Task: estimate the r2SCAN+rVV10 result for AtBr₂K (#166).
Answer: dNN(At–Br) 2.79 angstrom and dNN(K–Br) 3.25 angstrom

Task: estimate the DFT-r2SCAN result for CaSeO4 (I41/a).
Answer: ∂Eg/∂p 40.5 meV/GPa, calculated slope of Eg versus the natural logarithm of volume -3.53 eV, calculated volume deformation potential of the minimum direct band gap -3.27 eV and bulk modulus (K) 87.1 GPa

Q: What does DFT-r2SCAN give for Pd6Au5As (Immm)?
A: The plasma frequency is 4.39 eV, the r.m.s. Fermi speed is 6.46 ×10⁵ m/s, the ρ0λ product is 17.2 ×10⁻¹⁶ Ω m², the plasma frequency along the direction where it is lowest is 4.02 eV, the ħω_p (max) is 4.72 eV and the ρλ product along the best axis is 15.1 ×10⁻¹⁶ Ω m².

Task: estimate the DFT-r2SCAN result for ThPu2N4 (Cmcm).
Answer: DOS at EF with SOC 0.19 per eV per atom

Task: estimate the DFT-r2SCAN result for NaLiLu2F8 (Cmcm).
Answer: me* along c 0.56 m_e, me*[010] 0.60 m_e and me* along a 0.64 m_e

Task: estimate the DFT-r2SCAN result for F₁₂OsRb₆ (#148).
Answer: depth of the other spin channel's band edge below the valence band maximum 0.23 eV and energy of the other spin channel's band edge above the conduction band minimum 4.71 eV

Task: estimate the DFT-r2SCAN result for Sr2NiIrIn4 (Amm2).
Answer: elastic stiffness constant C11 101 GPa, elastic stiffness constant C12 62.5 GPa, elastic stiffness constant C13 33.3 GPa, elastic stiffness constant C22 106 GPa, elastic stiffness constant C23 37.9 GPa and elastic stiffness constant C33 62.7 GPa

Task: estimate the DFT-r2SCAN result for FeHf₂Ta (#123).
Answer: n(Hf 5d) per atom summed over filled states 3.1, mean energy of the filled hafnium 5d states measured from the Fermi level -2.06 eV, n(Ta 5d) per atom summed over filled states 4.0, mean energy of the filled tantalum 5d states measured from the Fermi level -1.66 eV, n(Fe 3d) per atom summed over filled states 6.9 and mean energy of the filled iron 3d states measured from the Fermi level -1.55 eV

Task: estimate the DFT-r2SCAN result for Al₂CuLaPt (#129).
Answer: DOS at EF with SOC 0.64 per eV per atom and cohesive energy including spin-orbit coupling 4.84 eV per atom

Q: What does r2SCAN+U give for Cr₄F₁₂Fe (#71)?
A: The magnetic moment per atom is 0.00 μ_B/atom.

Task: estimate the DFT-r2SCAN result for CaCuN (P4/mmm).
Answer: magnitude of the Cu quadrupole coupling constant 51.5 MHz, maximum copper nuclear quadrupole resonance (NQR) frequency 25.8 MHz, EFG Vzz (N) 3.96 ×10²¹ V/m², N quadrupolar asymmetry parameter ηQ 0.00, magnitude of the N quadrupole coupling constant 1.96 MHz and maximum nitrogen nuclear quadrupole resonance (NQR) frequency 1.47 MHz

Task: estimate the DFT-r2SCAN result for B₂CdFKO₆Zn₂ (#163).
Answer: electron mass m* in the basal (ab) plane 0.44 m_e and me* along c 0.56 m_e

Q: What does r2SCAN shifted to the HSE06 gap give for BaY2Mo4O16 (C2/c)?
A: The photon energy at which the direct absorption coefficient reaches 1 μm⁻¹ is 4.88 eV, the calculated absorption onset energy minus bandgap is 0.14 eV, the photon energy at which the direct absorption coefficient reaches 10 μm⁻¹ is 5.09 eV, the α_dir(589 nm) is 0.00 per μm and the limiting efficiency of a 0.5-micrometre-thick solar cell based on the direct absorption spectrum is 0.0 %.

Q: What does r2SCAN+rVV10 shifted to the HSE06 gap give for Cs₄KRbSb₂ (#187)?
A: The refractive index n (λ → ∞) is 2.56, the electronic dielectric constant is 6.57, the index of refraction at 589 nm is 2.43, the zero-frequency electronic birefringence Δn(0) is 0.067, the Δn at 589 nm is 0.685 and the photon energy at which the direct absorption coefficient reaches 1 μm⁻¹ is 1.12 eV.

Q: What does DFT-r2SCAN give for Co₂Sc₂Zn (#71) (remark: metallic, and in good metals electrons carry most of the heat)?
A: The B/G is 2.60, the vl is 5.35 km/s, the S-wave velocity VS is 2.70 km/s, the mean sound speed is 3.03 km/s, the ΘD is 361 K and the κ_min is 0.96 W/m·K.

Task: estimate the r2SCAN+rVV10 result for AgLa₅Te₄ (#71).
Answer: bare Drude plasma energy 2.25 eV, lowest of the three principal unscreened plasma energies 1.48 eV, lowest plasmon energy 10.66 eV, solar absorptance of an opaque sample 54 %, luminous transmittance of a 10 nm thick film 67 % and energy width ΔE of the hyperbolic window 0.00 eV

Q: What does DFT-r2SCAN give for GeRu₅Si₂Zr₂ (#127)?
A: The optical reflectivity R at 450 nm is 50 %, the optical reflectivity R at 550 nm is 46 %, the optical reflectivity R at 633 nm is 51 % and the optical reflectivity R at 650 nm is 52 %.

Task: estimate the DFT-r2SCAN result for Sc₂SnZr (#123).
Answer: E_form -0.42 eV per atom

Task: estimate the DFT-r2SCAN result for Nb₂RhSi₂ (#127).
Answer: EFG Vzz (Si) 1.85 ×10²¹ V/m² and Si quadrupolar asymmetry parameter ηQ 0.63

Q: What does DFT-r2SCAN give for BiMgS2Cl (C2/m)?
A: The magnitude of the Cl quadrupole coupling constant is 9.77 MHz and the maximum chlorine nuclear quadrupole resonance (NQR) frequency is 5.20 MHz.

Q: What does DFT-r2SCAN give for Al₃PdY (#11)?
A: The bare Drude plasma energy is 4.53 eV, the lowest of the three principal unscreened plasma energies is 3.07 eV, the lowest plasmon energy is 15.01 eV, the −ε′/ε″ (633 nm) is 0.03, the solar absorptance of an opaque sample is 40 % and the luminous transmittance of a 10 nm thick film is 23 %.

Q: What does DFT-r2SCAN give for Cd₂EuSn₂Yb (#156)?
A: The Eu-site μ_spin magnitude (incl. SOC) is 6.85 μB.

Task: estimate the r2SCAN shifted to the HSE06 gap result for RbKZrO3 (C2/c).
Answer: refractive index n (λ → ∞) 1.73, electronic dielectric constant 2.99, index of refraction at 589 nm 1.76, zero-frequency electronic birefringence Δn(0) 0.077, Δn at 589 nm 0.081 and Vd 40

Q: What does DFT-r2SCAN give for C₅Hf₅Nb (#12)?
A: The plasma frequency is 3.57 eV, the r.m.s. Fermi speed is 5.00 ×10⁵ m/s, the ρ0λ product is 20.4 ×10⁻¹⁶ Ω m², the plasma frequency along the direction where it is lowest is 3.43 eV, the ħω_p (max) is 3.83 eV and the ρλ product along the best axis is 18.4 ×10⁻¹⁶ Ω m².

Q: What does DFT-r2SCAN give for HfAgAu2 (Pmmn)?
A: The bare Drude plasma energy is 4.91 eV, the lowest of the three principal unscreened plasma energies is 4.35 eV, the lowest plasmon energy is 11.44 eV, the −ε′/ε″ (633 nm) is 0.17, the solar absorptance of an opaque sample is 40 % and the luminous transmittance of a 10 nm thick film is 30 %.

Q: What does DFT-r2SCAN give for CoCuTi₂ (#123)?
A: The DOS(EF) is 0.51 per eV per atom.

Task: estimate the r2SCAN+rVV10 result for Na2AgPaCl8 (P2/m).
Answer: average Na Bader charge 0.89 e, average Ag Bader charge 0.60 e, average Pa Bader charge 2.67 e and average Cl Bader charge -0.63 e

Q: What does r2SCAN+U give for BiGeMnO₅ (#15)?
A: The average Bi Bader charge is 2.03 e, the average Mn Bader charge is 1.88 e, the average Ge Bader charge is 2.44 e and the average O Bader charge is -1.27 e.

Task: estimate the DFT-r2SCAN result for InNpO₆Rb₂ (#225).
Answer: EFG Vzz (Rb) 0.00 ×10²¹ V/m², EFG Vzz (In) 0.00 ×10²¹ V/m², EFG Vzz (Np) 0.00 ×10²¹ V/m², EFG Vzz (O) 6.94 ×10²¹ V/m², O quadrupolar asymmetry parameter ηQ 0.00 and magnitude of the O quadrupole coupling constant 4.30 MHz

Q: What does DFT-r2SCAN give for K₂NaO₄ (#72)?
A: The magnetic moment per atom is 0.14 μ_B/atom.

Q: What does r2SCAN + spin-orbit coupling give for K2CaCl4 (Pbam)?
A: The r2SCAN-calculated gap including spin-orbit effects is 5.87 eV.

Q: What does r2SCAN+rVV10 give for C₁₆H₂₈Cu₄I₄N₄O₂S₂ (#2)?
A: The valence-band density-of-states effective mass is 8.6 m_e, the hole effective density of states (Nv) at 300 K is 6.3e+20 cm^-3 and the VB1–VB2 splitting is 0.00 eV.